ωB97M(2)//PBE0-D3(BJ) predicts that the gas-phase reaction Al(N(CH3)2)2F → AlH(N(CH3)2)F + CH3NCH2 (remark: the same calculation in ωB97M-V missed its lab check on main-group barriers) has a ΔH‡_298 (single step) of 179.2 kJ/mol. PBEsol + Landauer transport predicts that the asymmetric 61° grain boundary (2 4 -3)/(-1 -5 3) in C54 TiSi2 (with a the shortest axis and c the longest) (remark: the same calculation in r2SCAN missed its lab check on pure metals' clean boundaries) has a resistance-area product of 2.12 fΩ m², a mean electron reflectivity seen from the (2 4 -3) grain of 57.4 %, a mean electron reflectivity seen from the (-1 -5 3) grain of 56.7 % and an area-normalised Landauer conductance, G/A of 0.2687 ×10¹⁵ S/m².